Relaxed structures from a DFT study of the gas-phase reaction CoCp(CO)2 + SiH(OSiH3)3 → CoH(CO)2 + Si(OSiH3)3(cyclo[CHCHCHCHCH]); second reactant: a molecular model of a hydride, surface modeled: silica

They can include metastable forms and fragments. Learned potentials proposed many of the starting structures.

The products' complex (7 C, 1 Co, 15 H, 5 O and 4 Si atoms, singlet), relaxed in ωB97X-D3(BJ):
32
pbc="F F F"
Co 1.229 1.302 1.115
C -0.452 0.581 1.959
H -0.507 -0.301 2.599
C -1.244 0.731 0.661
H -2.316 0.961 0.838
C -0.447 1.951 0.205
H -0.497 2.36 -0.806
C -0.144 2.764 1.354
H 0.121 3.822 1.362
C -0.148 1.892 2.471
H 0.113 2.155 3.497
C 2.425 2.223 0.144
O 3.145 2.769 -0.548
C 2.417 0.574 2.247
O 3.13 0.029 2.947
Si -3.296 -2.016 -2.123
H -3.54 -1.116 -3.279
H -4.587 -2.595 -1.676
H -2.382 -3.11 -2.544
O -2.653 -1.171 -0.871
Si -1.127 -0.735 -0.488
H 1.323 0.126 0.198
O -0.395 -0.384 -1.9
Si 0.994 0.042 -2.652
H 0.836 -0.301 -4.088
H 1.222 1.505 -2.541
H 2.164 -0.685 -2.106
O -0.428 -2.022 0.215
Si 0.952 -2.669 0.81
H 0.775 -4.143 0.833
H 1.192 -2.204 2.199
H 2.124 -2.335 -0.034
